Calculations on Cd4ZnTe5 (R3m, #160) with mBJ yield a me* of 0.15 m₀.
Calculations on SnSiGe2 (R3m, #160) (+1% isotropic strain within the (10-10) plane) with DFT-PBEsol yield a V/N of 25.1 A^3/atom.
Calculations on MoMnHgAl9 (P-6m2, #187) with DFT-PBE yield a mass density of 4.840 g/cm³, an average nearest-neighbor distance of 2.613 Å, a unit cell dimension a of 8.661 Å, a c-axis lattice parameter of 3.139 Å and a ⟨d⟩ from the Hg site to its 14 NNs of 3.250 Å.
With PET-OMat-S (machine-learned potential), we obtain for AsGa2AlN4 (P-42m, #111) a minimum optical phonon frequency ω_min at the Γ point (imaginary modes negative) of 145.2 cm^-1.
With PET-OMAD-S+D3(BJ) (machine-learned potential), we obtain for CdZnSc4O8 (F-43m, #216) (shear strain of +3% between the [110] and [001] directions) an elastic strain energy of 2.586 meV per atom and a shearing stress (τ) of 2.282 GPa.
With DFT (LDA), we obtain for TaWCo6 (P-6m2, #187) (+1.5% isotropic strain within the (0001) plane) a unit cell dimension a of 5.108 Å, a c-axis lattice parameter of 3.996 Å, a mass density of 13.21 g/cm³, an average nearest-neighbor distance of 2.450 Å, a distance from tungsten to the closest atom in its first coordination shell of 2.515 Å and a largest W–ligand distance in the first coordination shell of 2.555 Å.
With DFT-r2SCAN, we obtain for a sheet of Mo2SSe3 a theoretical energy gap of 1.59 eV.
Calculations on BaCaF2Cl2 (R-3m, #166) with RPBE yield a theoretical minimum direct band gap of 3.308 eV.